Within GGA-PBEsol, a neutral Ti vacancy in TiSiO4 (space group I-4) (24-atom cell) is found to have a net spin moment of the cell of 4 μB and a largest spin moment on one atom of 0.896 μB.

Sc4AlInN6 (space group C2/m) was studied in GGA-PBEsol, where its formation energy equals -1.52 eV/atom.

The (11-20) surface of AuInSe2 (space group R3m) (8.6 Å film) was studied in GGA-PBEsol, where its electron affinity equals 4.43 eV.

Within HSE06@PBE, neutral interstitial Li (Li_i) in rhombohedral LiPF6 (space group R-3) (under +3% of biaxial strain in the (0001) plane (on the ordered crystal's own axes), 32-atom cell) is found to have a calculated widest gap near the Fermi level of 4.910 eV, a calculated gap between filled and empty levels of 2.291 eV, a net spin moment of the cell of 1 μB and a largest spin moment on one atom of 0.338 μB.

Within B3LYP, a neutral I vacancy in Cs2MnNiI6 (space group P-3m1) (30-atom cell) (remark: doubtful) is found to have a calculated widest gap near the Fermi level of 1.309 eV.

The (10-11) surface of K3P (space group P63/mmc) (8.9 Å film) was studied in PBE+D3, where its electron affinity equals 2.13 eV.

orthorhombic GeSiO4 (space group C2221) was studied in SevenNet-0+D3(BJ) (machine-learned potential), where its volume equals 14.1 Å³/atom.

trigonal K2PtC2 (space group P-3m1) was studied in HSE06@PBE, where its calculated band gap equals 1.71 eV.